Crystal	Space group	Functional	Result
sodium scandium indium iodide (Na2ScInI6)	R3	PBEsol	wavenumber of the lowest-lying optical phonon at the Brillouin zone centre (negative if imaginary) 31.87 1/cm; direction-averaged optical dielectric constant 5.185; mean long-wavelength refractive index 2.277
W6MoRh intermetallic	Cmmm	PBEsol	wavenumber of the lowest-lying optical phonon at the Brillouin zone centre (negative if imaginary) -33.75 1/cm